Compound  System  Theory  Remark  Stable charge across the gap of amorphous In3GaZn2O8 [e]
Ge_In point defect close to the interface of amorphous Al2O3 on amorphous In3GaZn2O8  in the amorphous In3GaZn2O8, 2.3 Å away from interface 1  HSE06  one site in one model; shallow levels aren't counted  1